DFT results

Calculations on RbLuBeF₆ (space group P2₁/m) with DFT-HSE06 yield a calculated smallest direct band-gap energy E_g,dir of 9.92 eV, a calculated band gap including spin-orbit coupling of 9.78 eV and a calculated lowest direct bandgap including spin-orbit interaction of 9.89 eV. Calculations on CoNi (space group Pnma) with DFT-r2SCAN yield an imaginary dielectric function ε_2 (interband only) at 3 eV of 13 and an imaginary dielectric function ε_2 (interband only) at 5 eV of 4.0.